Computed values

amorphous oxide with a metal composition of In:Ga:Zn = 5:1:3, O atom (of those within 4 Å) whose 1s level changes most at an O vacancy (charge 0); r2SCAN with half a core hole (remark: such values missed their lab check; a learned potential made the glass; some sites may ionize in a larger cell; some sites aren't minima in HSE06); onset of the O K-edge absorption (where the cross-section reaches 0.25 Mb, with 1 eV broadening, calibrated to ZnO's measured peak, mean over 15 sites): 531.47 eV; onset of the O K-edge absorption (where the cross-section reaches 0.25 Mb, with 1 eV broadening, calibrated to ZnO's measured peak, lowest of 15 sites): 530.89 eV; onset of the O K-edge absorption (where the cross-section reaches 0.25 Mb, with 1 eV broadening, calibrated to ZnO's measured peak, highest of 15 sites): 532.43 eV; scatter (1σ) of the onset of the O K-edge absorption (over 15 sites): 0.46 eV; centroid of the O K-edge absorption (over 528 to 548 eV, with 1 eV broadening, calibrated to ZnO's measured peak, mean over 15 sites): 538.60 eV; centroid of the O K-edge absorption (over 528 to 548 eV, with 1 eV broadening, calibrated to ZnO's measured peak, lowest of 15 sites): 538.06 eV
amorphous InGaZnO₄ cooled from the melt at 270 K/ps, O atom (neighbours Zn at 2.00 Å (which has 4 O), Ga at 2.01 Å (5 O), In at 2.06 Å (6 O), In at 2.26 Å (5 O)), defect-free, quenched sample 3, rearranged to a lower form, 1 eV broadening, energy scale calibrated to ZnO's measured peak; LAK with a full core hole on r2SCAN geometries (remark: such values missed their lab check; a learned potential made the glass); onset of the O K-edge absorption (where the cross-section reaches 0.25 Mb): 531.75 eV; centroid of the O K-edge absorption (over 528 to 548 eV): 538.82 eV; peak energy of the O K-edge absorption (1st of 3 peaks): 533.2 eV; peak energy of the O K-edge absorption (2nd of 3 peaks): 540.7 eV; peak energy of the O K-edge absorption (3rd of 3 peaks): 545.4 eV
amorphous oxide with a metal composition of In:Ga:Zn = 4:2:3, O atom (of a hydroxyl; neighbours Zn at 2.09 Å (which has 5 O), In at 2.18 Å (6 O), In at 2.34 Å (6 O); H at 0.994 Å; 0.99 Å from the defect) at interstitial H (charge +1; as a hydroxyl; nearest metals Zn at 2.3 Å, In at 2.6 Å, In at 2.6 Å, Zn at 2.6 Å and In at 3.0 Å), 1 eV broadening, energy scale calibrated to ZnO's measured peak; r2SCAN with a full core hole (remark: such values missed their lab check; a learned potential made the glass; the structure isn't a minimum in HSE06; includes a lasting rearrangement of the glass); onset of the O K-edge absorption (where the cross-section reaches 0.25 Mb): 533.34 eV; centroid of the O K-edge absorption (over 528 to 548 eV): 539.30 eV; peak energy of the O K-edge absorption (1st of 2 peaks): 535.5 eV; peak energy of the O K-edge absorption (2nd of 2 peaks): 538.9 eV
amorphous oxide with a metal composition of In:Ga:Zn = 1:3:6, O atom (neighbours Zn at 1.90 Å (which has 5 O), Zn at 1.91 Å (4 O), Zn at 1.97 Å (4 O), Zn at 2.02 Å (4 O)), defect-free, quenched sample 4, rearranged to a lower form, 1 eV broadening, energy scale calibrated to ZnO's measured peak; LAK with a full core hole on r2SCAN geometries (remark: such values missed their lab check; a learned potential made the glass); onset of the O K-edge absorption (where the cross-section reaches 0.25 Mb): 532.20 eV; centroid of the O K-edge absorption (over 528 to 548 eV): 538.81 eV; peak energy of the O K-edge absorption (1st of 4 peaks): 534.1 eV; peak energy of the O K-edge absorption (2nd of 4 peaks): 536.5 eV; peak energy of the O K-edge absorption (3rd of 4 peaks): 538.5 eV; peak energy of the O K-edge absorption (4th of 4 peaks): 546.3 eV
Ga₂O₃ in the amorphous state, O atom (neighbours Ga at 1.83 Å (which has 4 O), Ga at 1.87 Å (4 O), Ga at 1.92 Å (5 O)), defect-free, quenched sample 2, 1 eV broadening, energy scale calibrated to ZnO's measured peak; r2SCAN with half a core hole (remark: such values missed their lab check; a learned potential made the glass); onset of the O K-edge absorption (where the cross-section reaches 0.25 Mb): 533.06 eV; centroid of the O K-edge absorption (over 528 to 548 eV): 539.77 eV; peak energy of the O K-edge absorption (1st of 3 peaks): 535.3 eV; peak energy of the O K-edge absorption (2nd of 3 peaks): 537.4 eV; peak energy of the O K-edge absorption (3rd of 3 peaks): 541.3 eV
amorphous In-Ga-Zn oxide (In:Ga:Zn = 2:1:1), O atom (neighbours In at 2.08 Å (which has 6 O), In at 2.16 Å (5 O), In at 2.26 Å (5 O), In at 2.26 Å (6 O)), defect-free, quenched sample 3, 1 eV broadening, energy scale calibrated to ZnO's measured peak; LAK with a full core hole on r2SCAN geometries (remark: such values missed their lab check; a learned potential made the glass); onset of the O K-edge absorption (where the cross-section reaches 0.25 Mb): 531.38 eV; centroid of the O K-edge absorption (over 528 to 548 eV): 538.20 eV; peak energy of the O K-edge absorption (1st of 3 peaks): 532.9 eV; peak energy of the O K-edge absorption (2nd of 3 peaks): 536.1 eV; peak energy of the O K-edge absorption (3rd of 3 peaks): 538.4 eV
amorphous oxide with a metal composition of In:Ga:Zn = 3:1:1, O atom (neighbours Zn at 1.92 Å (which has 4 O), Zn at 1.94 Å (4 O), Zn at 1.96 Å (4 O), In at 2.17 Å (6 O); 2.98 Å from the defect) at an O vacancy (charge 0; the missing O was bonded to 2 In and 2 Zn; nearest metals In at 1.7 Å, Zn at 2.1 Å, In at 2.2 Å, Zn at 2.6 Å and Ga at 3.2 Å), 1 eV broadening, energy scale calibrated to ZnO's measured peak; r2SCAN with half a core hole (remark: such values missed their lab check; a learned potential made the glass); onset of the O K-edge absorption (where the cross-section reaches 0.25 Mb): 532.10 eV; centroid of the O K-edge absorption (over 528 to 548 eV): 538.86 eV; peak energy of the O K-edge absorption (1st of 2 peaks): 535.5 eV; peak energy of the O K-edge absorption (2nd of 2 peaks): 544.0 eV
amorphous oxide with a metal composition of In:Ga:Zn = 1:3:2, O atom (neighbours Ga at 1.87 Å (which has 4 O), Zn at 2.00 Å (5 O), In at 2.12 Å (5 O)), defect-free, quenched sample 1, 1 eV broadening, energy scale calibrated to ZnO's measured peak; r2SCAN with half a core hole (remark: such values missed their lab check; a learned potential made the glass); onset of the O K-edge absorption (where the cross-section reaches 0.25 Mb): 531.39 eV; centroid of the O K-edge absorption (over 528 to 548 eV): 538.93 eV; peak energy of the O K-edge absorption (1st of 3 peaks): 533.6 eV; peak energy of the O K-edge absorption (2nd of 3 peaks): 537.7 eV; peak energy of the O K-edge absorption (3rd of 3 peaks): 540.1 eV
amorphous oxide with a metal composition of In:Ga:Zn = 4:1:1, O atom (neighbours Ga at 1.89 Å (which has 4 O), Zn at 2.08 Å (4 O), In at 2.14 Å (6 O), In at 2.40 Å (6 O)), defect-free, quenched sample 3, 1 eV broadening, energy scale calibrated to ZnO's measured peak; r2SCAN with a full core hole (remark: such values missed their lab check; a learned potential made the glass); onset of the O K-edge absorption (where the cross-section reaches 0.25 Mb): 532.38 eV; centroid of the O K-edge absorption (over 528 to 548 eV): 538.14 eV; peak energy of the O K-edge absorption (1st of 2 peaks): 534.4 eV; peak energy of the O K-edge absorption (2nd of 2 peaks): 540.6 eV
amorphous oxide with a metal composition of In:Ga:Zn = 1:1:4, O atom (of a hydroxyl; neighbours Zn at 2.04 Å (which has 5 O), Zn at 2.05 Å (4 O), In at 2.14 Å (5 O); H at 0.991 Å; 0.99 Å from the defect) at interstitial H (charge +1; as a hydroxyl; nearest metals In at 2.5 Å, Zn at 2.5 Å, Zn at 2.5 Å, Zn at 2.7 Å and In at 2.8 Å), 1 eV broadening, energy scale calibrated to ZnO's measured peak; LAK with a full core hole on r2SCAN geometries (remark: such values missed their lab check; a learned potential made the glass; includes a lasting rearrangement of the glass); onset of the O K-edge absorption (where the cross-section reaches 0.25 Mb): 533.85 eV; centroid of the O K-edge absorption (over 528 to 548 eV): 539.59 eV; peak energy of the O K-edge absorption (1st of 2 peaks): 537.3 eV; peak energy of the O K-edge absorption (2nd of 2 peaks): 539.0 eV
amorphous In-Ga-Zn oxide (In:Ga:Zn = 3:1:2), O atom (neighbours Zn at 2.02 Å (which has 4 O), Ga at 2.10 Å (5 O), In at 2.22 Å (6 O), In at 2.24 Å (6 O)), defect-free, quenched sample 2, 1 eV broadening, energy scale calibrated to ZnO's measured peak; LAK with a full core hole on r2SCAN geometries (remark: such values missed their lab check; a learned potential made the glass); onset of the O K-edge absorption (where the cross-section reaches 0.25 Mb): 531.82 eV; centroid of the O K-edge absorption (over 528 to 548 eV): 538.10 eV; peak energy of the O K-edge absorption (1st of 3 peaks): 533.4 eV; peak energy of the O K-edge absorption (2nd of 3 peaks): 537.1 eV; peak energy of the O K-edge absorption (3rd of 3 peaks): 540.6 eV
a-InZnO (In:Zn = 1:1), O atom (neighbours Zn at 1.95 Å (which has 5 O), Zn at 2.02 Å (4 O), In at 2.16 Å (4 O), In at 2.17 Å (5 O)), defect-free, quenched sample 2, 1 eV broadening, energy scale calibrated to ZnO's measured peak; r2SCAN with a full core hole (remark: such values missed their lab check; a learned potential made the glass); onset of the O K-edge absorption (where the cross-section reaches 0.25 Mb): 531.91 eV; centroid of the O K-edge absorption (over 528 to 548 eV): 538.39 eV; peak energy of the O K-edge absorption (1st of 3 peaks): 533.4 eV; peak energy of the O K-edge absorption (2nd of 3 peaks): 536.4 eV; peak energy of the O K-edge absorption (3rd of 3 peaks): 545.5 eV
amorphous oxide with a metal composition of In:Ga:Zn = 2:1:2, O atom (neighbours Zn at 1.98 Å (which has 4 O), In at 2.04 Å (4 O), In at 2.16 Å (5 O), Zn at 2.17 Å (5 O)), defect-free, quenched sample 1, rearranged to a lower form, 1 eV broadening, energy scale calibrated to ZnO's measured peak; r2SCAN with half a core hole (remark: such values missed their lab check; a learned potential made the glass); onset of the O K-edge absorption (where the cross-section reaches 0.25 Mb): 531.49 eV; centroid of the O K-edge absorption (over 528 to 548 eV): 538.64 eV; peak energy of the O K-edge absorption (1st of 2 peaks): 533.0 eV; peak energy of the O K-edge absorption (2nd of 2 peaks): 535.6 eV
amorphous oxide with a metal composition of In:Ga:Zn = 1:1:2, random O atom, defect-free; r2SCAN with half a core hole (remark: such values missed their lab check; a learned potential made the glass); onset of the O K-edge absorption (where the cross-section reaches 0.25 Mb, with 1 eV broadening, calibrated to ZnO's measured peak, mean over the 6 sites where it's bonded to 1 In, 1 Ga and 1 Zn): 531.93 eV; onset of the O K-edge absorption (where the cross-section reaches 0.25 Mb, with 1 eV broadening, calibrated to ZnO's measured peak, mean over the 5 sites where it's bonded to 1 In and 3 Zn): 531.98 eV; centroid of the O K-edge absorption (over 528 to 548 eV, with 1 eV broadening, calibrated to ZnO's measured peak, mean over 32 sites): 538.85 eV; centroid of the O K-edge absorption (over 528 to 548 eV, with 1 eV broadening, calibrated to ZnO's measured peak, lowest of 32 sites): 538.19 eV; centroid of the O K-edge absorption (over 528 to 548 eV, with 1 eV broadening, calibrated to ZnO's measured peak, highest of 32 sites): 539.36 eV; scatter (1σ) of the centroid of the O K-edge absorption (over 32 sites): 0.26 eV
a-InGaO (In:Ga = 3:1), O atom (of those within 4 Å) whose 1s level changes most at an O vacancy (charge +2); LAK with a full core hole on r2SCAN geometries (remark: such values missed their lab check; a learned potential made the glass; some sites include a lasting rearrangement of the glass); onset of the O K-edge absorption (where the cross-section reaches 0.25 Mb, with 1 eV broadening, calibrated to ZnO's measured peak, mean over 16 sites): 531.61 eV; onset of the O K-edge absorption (where the cross-section reaches 0.25 Mb, with 1 eV broadening, calibrated to ZnO's measured peak, lowest of 16 sites): 530.57 eV; onset of the O K-edge absorption (where the cross-section reaches 0.25 Mb, with 1 eV broadening, calibrated to ZnO's measured peak, highest of 16 sites): 532.39 eV; scatter (1σ) of the onset of the O K-edge absorption (over 16 sites): 0.47 eV; onset of the O K-edge absorption (where the cross-section reaches 0.25 Mb, with 1 eV broadening, calibrated to ZnO's measured peak, mean over the 5 sites where it's bonded to 2 In and 1 Ga): 531.71 eV; onset of the O K-edge absorption (where the cross-section reaches 0.25 Mb, with 1 eV broadening, calibrated to ZnO's measured peak, mean over the 4 sites where it's bonded to 3 In and 1 Ga): 531.86 eV
In₂O₃ in the amorphous state, O atom (neighbours In at 2.07 Å (which has 5 O), In at 2.17 Å (6 O), In at 2.24 Å (6 O); 2.66 Å from the defect) at an O vacancy (charge +2; the missing O was bonded to 4 In; nearest metals In at 2.1 Å, In at 2.2 Å, In at 2.3 Å, In at 2.7 Å and In at 3.5 Å), 1 eV broadening, energy scale calibrated to ZnO's measured peak; r2SCAN with a full core hole (remark: such values missed their lab check; a learned potential made the glass; the structure isn't a minimum in HSE06; includes a lasting rearrangement of the glass); onset of the O K-edge absorption (where the cross-section reaches 0.25 Mb): 530.71 eV; centroid of the O K-edge absorption (over 528 to 548 eV): 538.15 eV; peak energy of the O K-edge absorption (1st of 4 peaks): 533.2 eV; peak energy of the O K-edge absorption (2nd of 4 peaks): 535.7 eV; peak energy of the O K-edge absorption (3rd of 4 peaks): 538.5 eV; peak energy of the O K-edge absorption (4th of 4 peaks): 540.9 eV
amorphous oxide with a metal composition of In:Ga:Zn = 10:1:1, O atom (neighbours In at 2.09 Å (which has 5 O), In at 2.16 Å (6 O), In at 2.19 Å (6 O), In at 2.38 Å (5 O)), defect-free, quenched sample 4, 1 eV broadening, energy scale calibrated to ZnO's measured peak; LAK with a full core hole on r2SCAN geometries (remark: such values missed their lab check; a learned potential made the glass); onset of the O K-edge absorption (where the cross-section reaches 0.25 Mb): 531.84 eV; centroid of the O K-edge absorption (over 528 to 548 eV): 538.07 eV; peak energy of the O K-edge absorption (1st of 2 peaks): 533.5 eV; peak energy of the O K-edge absorption (2nd of 2 peaks): 539.1 eV
amorphous oxide with a metal composition of In:Ga:Zn = 5:1:6, O atom (neighbours Ga at 1.83 Å (which has 4 O), Zn at 2.05 Å (4 O), Zn at 2.08 Å (5 O), In at 2.25 Å (6 O)), defect-free, quenched sample 2, 1 eV broadening, energy scale calibrated to ZnO's measured peak; r2SCAN with a full core hole (remark: such values missed their lab check; a learned potential made the glass); onset of the O K-edge absorption (where the cross-section reaches 0.25 Mb): 532.41 eV; centroid of the O K-edge absorption (over 528 to 548 eV): 538.41 eV; peak energy of the O K-edge absorption (1st of 2 peaks): 534.5 eV; peak energy of the O K-edge absorption (2nd of 2 peaks): 537.4 eV
a-InGaO (In:Ga = 1:1), O atom (neighbours In at 2.06 Å (which has 5 O), In at 2.08 Å (6 O), In at 2.14 Å (6 O)), defect-free, quenched sample 4, 1 eV broadening, energy scale calibrated to ZnO's measured peak; r2SCAN with a full core hole (remark: such values missed their lab check; a learned potential made the glass); onset of the O K-edge absorption (where the cross-section reaches 0.25 Mb): 531.40 eV; centroid of the O K-edge absorption (over 528 to 548 eV): 538.20 eV; peak energy of the O K-edge absorption (1st of 4 peaks): 533.2 eV; peak energy of the O K-edge absorption (2nd of 4 peaks): 536.0 eV; peak energy of the O K-edge absorption (3rd of 4 peaks): 538.4 eV; peak energy of the O K-edge absorption (4th of 4 peaks): 546.0 eV
amorphous oxide with a metal composition of In:Ga:Zn = 1:2:1, O atom (neighbours Ga at 1.80 Å (which has 4 O), In at 2.05 Å (6 O), In at 2.26 Å (5 O)), defect-free, quenched sample 4, 1 eV broadening, energy scale calibrated to ZnO's measured peak; r2SCAN with half a core hole (remark: such values missed their lab check; a learned potential made the glass); onset of the O K-edge absorption (where the cross-section reaches 0.25 Mb): 531.85 eV; centroid of the O K-edge absorption (over 528 to 548 eV): 538.62 eV; peak energy of the O K-edge absorption (1st of 2 peaks): 535.1 eV; peak energy of the O K-edge absorption (2nd of 2 peaks): 538.1 eV
amorphous In-Zn oxide (In:Zn = 1:3), O atom (neighbours In at 2.04 Å (which has 5 O), Zn at 2.04 Å (4 O), Zn at 2.05 Å (5 O), Zn at 2.43 Å (5 O), Zn at 2.45 Å (5 O)), defect-free, quenched sample 2, 1 eV broadening, energy scale calibrated to ZnO's measured peak; r2SCAN with half a core hole (remark: such values missed their lab check; a learned potential made the glass); onset of the O K-edge absorption (where the cross-section reaches 0.25 Mb): 530.96 eV; centroid of the O K-edge absorption (over 528 to 548 eV): 538.21 eV; peak energy of the O K-edge absorption (the only peak): 534.7 eV